Q: What does DFT (LDA) give for monoclinic Cd4Se2STe in Pm, no. 6 (remark: doubtful: it includes the strain energy of another functional's geometry)?
A: The mixing enthalpy with respect to Pmm2 Cd4Se3Te and Pmm2 Cd4S3Te is 3.174 meV atom⁻¹.